Relaxed structures from a DFT study of these cases:
- H2 adsorbed on a full inhibitor layer of trimethoxy(phenyl)silane (bound by SiPh(OMe)3 → SiC8H11O2* + CH3O*; 1.1 per nm²) on bare TiN(100)
- the reaction C8H11O2Si* + H2 → C8H12O2Si + H* at a full inhibitor layer of trimethoxy(phenyl)silane (bound by SiPh(OMe)3 → SiC8H11O2* + CH3O*; 1.1 per nm²) on bare TiN(100)

They can include metastable forms and reference structures, such as a clean host or a free molecule. Learned potentials proposed many of the starting structures, and made any amorphous part.

A slab (C18H28N80O6Si2Ti80), relaxed in r2SCAN+rVV10 with the first 80 atoms held:
214
Lattice="13.3585 0 0 0 13.3585 0 0 0 27.5" pbc="T T F"
N 0 0 6
N 6.679 0 6
Ti 4.676 0.668 6
Ti 11.355 0.668 6
N 2.672 1.336 6
N 9.351 1.336 6
Ti 0.668 2.004 6
Ti 7.347 2.004 6
N 5.343 2.672 6
N 12.023 2.672 6
Ti 3.34 3.34 6
Ti 10.019 3.34 6
N 1.336 4.008 6
N 8.015 4.008 6
Ti 6.011 4.676 6
Ti 12.691 4.676 6
N 4.008 5.343 6
N 10.687 5.343 6
Ti 2.004 6.011 6
Ti 8.683 6.011 6
N 0 6.679 6
N 6.679 6.679 6
Ti 4.676 7.347 6
Ti 11.355 7.347 6
N 2.672 8.015 6
N 9.351 8.015 6
Ti 0.668 8.683 6
Ti 7.347 8.683 6
N 5.343 9.351 6
N 12.023 9.351 6
Ti 3.34 10.019 6
Ti 10.019 10.019 6
N 1.336 10.687 6
N 8.015 10.687 6
Ti 6.011 11.355 6
Ti 12.691 11.355 6
N 4.008 12.023 6
N 10.687 12.023 6
Ti 2.004 12.691 6
Ti 8.683 12.691 6
Ti 0 0 8.112
Ti 6.679 0 8.112
N 4.676 0.668 8.112
N 11.355 0.668 8.112
Ti 2.672 1.336 8.112
Ti 9.351 1.336 8.112
N 0.668 2.004 8.112
N 7.347 2.004 8.112
Ti 5.343 2.672 8.112
Ti 12.023 2.672 8.112
N 3.34 3.34 8.112
N 10.019 3.34 8.112
Ti 1.336 4.008 8.112
Ti 8.015 4.008 8.112
N 6.011 4.676 8.112
N 12.691 4.676 8.112
Ti 4.008 5.343 8.112
Ti 10.687 5.343 8.112
N 2.004 6.011 8.112
N 8.683 6.011 8.112
Ti 0 6.679 8.112
Ti 6.679 6.679 8.112
N 4.676 7.347 8.112
N 11.355 7.347 8.112
Ti 2.672 8.015 8.112
Ti 9.351 8.015 8.112
N 0.668 8.683 8.112
N 7.347 8.683 8.112
Ti 5.343 9.351 8.112
Ti 12.023 9.351 8.112
N 3.34 10.019 8.112
N 10.019 10.019 8.112
Ti 1.336 10.687 8.112
Ti 8.015 10.687 8.112
N 6.011 11.355 8.112
N 12.691 11.355 8.112
Ti 4.008 12.023 8.112
Ti 10.687 12.023 8.112
N 2.004 12.691 8.112
N 8.683 12.691 8.112
N 6.681 0.005 10.235
Ti 4.663 0.64 10.204
N 2.676 1.337 10.234
N 9.348 1.338 10.243
Ti 0.663 1.991 10.213
Ti 7.361 2.027 10.221
N 5.342 2.665 10.237
N 12.015 2.67 10.241
Ti 9.995 3.332 10.226
Ti 3.343 3.352 10.227
N 1.335 4.007 10.232
Ti 6.022 4.685 10.226
Ti 12.69 4.668 10.221
N 4.012 5.34 10.239
N 10.686 5.342 10.235
Ti 2.017 6.02 10.227
Ti 8.672 5.985 10.213
N 6.675 6.682 10.232
N 13.356 6.677 10.234
Ti 11.349 7.35 10.201
N 2.673 8.022 10.24
N 9.352 8.011 10.233
Ti 0.683 8.676 10.225
Ti 7.344 8.678 10.217
N 5.343 9.346 10.237
N 12.027 9.35 10.232
Ti 3.355 10.03 10.221
Ti 10.024 10.031 10.222
N 1.332 10.689 10.237
N 8.009 10.692 10.236
Ti 5.983 11.359 10.215
Ti 12.672 11.372 10.228
N 10.686 12.025 10.229
Ti 2.026 12.683 10.212
Ti 8.702 12.701 10.232
N 0.005 13.355 10.235
Ti 11.349 0.668 10.259
N 8.011 4.009 10.266
Ti 4.662 7.343 10.252
N 4.008 12.021 10.264
Ti 2.679 1.364 12.228
Ti 5.377 2.658 12.217
Ti 12.077 2.771 12.231
Ti 1.328 4 12.224
Ti 10.662 5.356 12.224
Ti 6.792 6.662 12.222
Ti 13.343 6.652 12.224
Ti 9.365 8.05 12.223
Ti 12.051 9.328 12.22
Ti 5.39 9.456 12.23
Ti 1.335 10.691 12.218
Ti 8.018 10.677 12.219
Ti 0.106 13.343 12.231
Ti 6.664 13.32 12.217
N 4.679 0.678 12.333
Ti 9.229 1.403 12.278
N 10.033 3.348 12.347
N 6.005 4.684 12.348
Ti 3.955 5.209 12.271
Ti 2.543 8.065 12.276
N 3.341 10.024 12.346
Ti 10.642 11.882 12.265
N 0.668 2.006 12.359
N 7.319 1.994 12.38
N 3.339 3.314 12.402
N 12.688 4.686 12.4
N 1.997 6.009 12.371
N 8.701 6.03 12.352
N 11.353 7.344 12.381
N 0.646 8.685 12.41
N 7.348 8.685 12.364
N 10.019 9.992 12.403
N 6.026 11.362 12.359
N 12.698 11.353 12.379
N 2.005 12.692 12.36
N 8.674 12.689 12.365
Ti 8.004 4.021 12.511
Ti 3.972 12.037 12.515
N 11.363 0.67 12.571
N 4.685 7.357 12.562
Si 11.125 0.487 14.239
Si 4.444 7.203 14.232
O 8.047 4.097 14.424
O 4.095 12.118 14.421
O 9.715 1.31 14.528
O 4.16 5.593 14.534
O 2.981 7.956 14.507
O 10.773 12.242 14.512
H 9.627 5.373 14.836
H 6.063 12.633 14.807
H 0.297 12.547 14.896
H 5.834 4.439 15.008
H 12.226 10.849 14.987
H 4.871 0.565 15.073
H 7.122 6.221 15.102
C 0.377 0.233 15.188
C 12.598 1.058 15.19
C 9.116 4.468 15.223
C 5.804 7.947 15.229
C 5.027 12.832 15.15
H 9.869 3.671 15.284
H 1.676 6.529 15.254
H 8.362 0.012 15.415
H 7.948 1.758 15.431
C 4.845 4.683 15.406
C 7.022 7.265 15.396
H 1.187 8.236 15.435
H 4.815 9.867 15.435
C 11.317 11.285 15.414
H 2.493 0.067 15.483
C 1.633 0.727 15.534
C 8.749 1.027 15.544
H 4.239 3.779 15.456
C 2.025 7.541 15.481
H 10.575 10.498 15.543
C 12.754 2.4 15.568
H 11.897 3.068 15.563
C 5.733 9.303 15.591
C 1.761 2.059 15.909
C 0.645 2.894 15.933
C 8.129 7.914 15.933
H 9.06 7.374 16.063
C 6.843 9.944 16.134
H 2.732 2.448 16.19
H 0.749 3.932 16.228
H 8.783 4.702 16.246
H 4.986 12.561 16.217
C 8.034 9.25 16.311
H 4.938 5.119 16.403
H 6.775 10.986 16.421
H 11.547 11.749 16.376
H 9.205 1.127 16.533
H 2.467 7.566 16.48
H 8.887 9.75 16.754

A slab (C10H18N80O4SiTi80), relaxed in r2SCAN+rVV10 with the first 80 atoms held:
193
Lattice="13.3585 0 0 0 13.3585 0 0 0 27.5" pbc="T T F"
N 0 0 6
N 6.679 0 6
Ti 4.676 0.668 6
Ti 11.355 0.668 6
N 2.672 1.336 6
N 9.351 1.336 6
Ti 0.668 2.004 6
Ti 7.347 2.004 6
N 5.343 2.672 6
N 12.023 2.672 6
Ti 3.34 3.34 6
Ti 10.019 3.34 6
N 1.336 4.008 6
N 8.015 4.008 6
Ti 6.011 4.676 6
Ti 12.691 4.676 6
N 4.008 5.343 6
N 10.687 5.343 6
Ti 2.004 6.011 6
Ti 8.683 6.011 6
N 0 6.679 6
N 6.679 6.679 6
Ti 4.676 7.347 6
Ti 11.355 7.347 6
N 2.672 8.015 6
N 9.351 8.015 6
Ti 0.668 8.683 6
Ti 7.347 8.683 6
N 5.343 9.351 6
N 12.023 9.351 6
Ti 3.34 10.019 6
Ti 10.019 10.019 6
N 1.336 10.687 6
N 8.015 10.687 6
Ti 6.011 11.355 6
Ti 12.691 11.355 6
N 4.008 12.023 6
N 10.687 12.023 6
Ti 2.004 12.691 6
Ti 8.683 12.691 6
Ti 0 0 8.112
Ti 6.679 0 8.112
N 4.676 0.668 8.112
N 11.355 0.668 8.112
Ti 2.672 1.336 8.112
Ti 9.351 1.336 8.112
N 0.668 2.004 8.112
N 7.347 2.004 8.112
Ti 5.343 2.672 8.112
Ti 12.023 2.672 8.112
N 3.34 3.34 8.112
N 10.019 3.34 8.112
Ti 1.336 4.008 8.112
Ti 8.015 4.008 8.112
N 6.011 4.676 8.112
N 12.691 4.676 8.112
Ti 4.008 5.343 8.112
Ti 10.687 5.343 8.112
N 2.004 6.011 8.112
N 8.683 6.011 8.112
Ti 0 6.679 8.112
Ti 6.679 6.679 8.112
N 4.676 7.347 8.112
N 11.355 7.347 8.112
Ti 2.672 8.015 8.112
Ti 9.351 8.015 8.112
N 0.668 8.683 8.112
N 7.347 8.683 8.112
Ti 5.343 9.351 8.112
Ti 12.023 9.351 8.112
N 3.34 10.019 8.112
N 10.019 10.019 8.112
Ti 1.336 10.687 8.112
Ti 8.015 10.687 8.112
N 6.011 11.355 8.112
N 12.691 11.355 8.112
Ti 4.008 12.023 8.112
Ti 10.687 12.023 8.112
N 2.004 12.691 8.112
N 8.683 12.691 8.112
Ti 11.353 0.672 10.146
N 0.001 0 10.24
N 6.68 0.004 10.237
Ti 4.665 0.636 10.206
N 2.674 1.335 10.236
N 9.355 1.334 10.243
Ti 0.662 1.993 10.222
Ti 7.362 2.028 10.216
N 5.344 2.662 10.238
N 12.013 2.666 10.241
Ti 9.998 3.342 10.224
Ti 3.343 3.351 10.227
N 1.334 4.004 10.235
Ti 6.027 4.682 10.229
Ti 12.687 4.664 10.223
N 4.014 5.34 10.241
N 10.687 5.345 10.235
Ti 2.016 6.017 10.229
Ti 8.674 5.984 10.217
N 6.676 6.682 10.234
N 13.354 6.676 10.236
Ti 11.349 7.35 10.208
N 2.672 8.022 10.244
N 9.355 8.014 10.235
Ti 0.68 8.679 10.228
Ti 7.348 8.683 10.214
N 5.342 9.345 10.239
N 12.025 9.351 10.236
Ti 3.354 10.032 10.227
Ti 10.025 10.032 10.224
N 1.335 10.688 10.237
N 8.011 10.692 10.237
Ti 5.985 11.354 10.219
Ti 12.683 11.367 10.221
N 10.689 12.033 10.241
Ti 2.024 12.683 10.214
Ti 8.688 12.691 10.224
N 8.013 4.007 10.268
Ti 4.663 7.341 10.259
N 4.006 12.02 10.263
Ti 2.676 1.357 12.227
Ti 9.269 1.364 12.23
Ti 5.38 2.654 12.219
Ti 12.055 2.743 12.229
Ti 1.321 3.998 12.225
Ti 10.665 5.352 12.228
Ti 6.795 6.66 12.224
Ti 13.337 6.651 12.227
Ti 9.369 8.055 12.226
Ti 12.044 9.345 12.23
Ti 5.399 9.455 12.24
Ti 1.33 10.7 12.225
Ti 8.031 10.683 12.229
Ti 10.662 11.947 12.234
Ti 0.063 13.338 12.224
Ti 6.67 13.322 12.221
N 4.681 0.676 12.34
Ti 3.957 5.205 12.273
Ti 2.538 8.064 12.278
N 7.355 8.686 12.337
N 3.34 10.022 12.34
N 0.658 1.998 12.397
N 7.339 1.986 12.364
N 3.338 3.309 12.402
N 10.031 3.326 12.364
N 6.011 4.676 12.351
N 12.682 4.676 12.398
N 1.992 6.004 12.371
N 8.703 6.028 12.351
N 11.353 7.346 12.384
N 0.643 8.687 12.408
N 10.027 10.018 12.4
N 6.026 11.365 12.356
N 12.687 11.365 12.395
N 1.99 12.698 12.366
N 8.691 12.696 12.398
Ti 8.013 4.005 12.529
N 4.679 7.349 12.548
Ti 3.976 12.034 12.536
N 11.355 0.669 12.69
H 11.33 0.682 13.721
Si 4.447 7.205 14.225
O 8.077 4.089 14.422
O 3.98 12.113 14.414
O 4.178 5.601 14.544
O 2.986 7.958 14.497
H 9.697 5.298 14.877
H 2.557 0.142 14.989
H 5.825 4.418 15.03
C 5.835 8.024 15.117
H 4.823 9.955 15.085
H 4.252 0.661 15.158
H 9.908 3.57 15.229
C 9.168 4.385 15.223
H 7.172 6.312 15.2
C 5.766 9.426 15.217
C 3.576 13.152 15.24
H 1.689 6.556 15.308
C 7.079 7.392 15.295
C 4.855 4.708 15.442
H 1.202 8.269 15.438
C 2.039 7.574 15.496
C 6.917 10.174 15.471
H 6.841 11.254 15.529
H 4.22 3.83 15.561
C 8.22 8.145 15.559
C 8.142 9.535 15.635
H 9.173 7.645 15.696
H 9.038 10.116 15.822
H 8.856 4.567 16.261
H 3.563 12.832 16.291
H 4.991 5.191 16.412
H 2.494 7.632 16.488

A molecule (C8H12O2Si), relaxed in r2SCAN+rVV10:
23
C8H12O2Si
Si 0.042 -0.134 -1.333
C 0.719 -1.014 1.299
C 1.273 -0.862 2.564
C 1.884 0.335 2.918
C 1.94 1.382 2.005
C 1.386 1.227 0.741
C 0.766 0.028 0.366
H 0.238 -1.947 1.029
H 1.227 -1.678 3.276
H 2.316 0.452 3.905
H 2.413 2.317 2.279
H 1.431 2.053 0.037
C -1.924 1.633 -0.889
O -0.861 1.178 -1.717
H -2.724 0.889 -0.831
H -1.572 1.848 0.125
H -2.324 2.546 -1.327
C -1.479 -2.029 -2.456
O -0.834 -1.518 -1.298
H -0.763 -2.201 -3.265
H -1.945 -2.978 -2.193
H -2.251 -1.342 -2.813
H 1.044 -0.185 -2.423
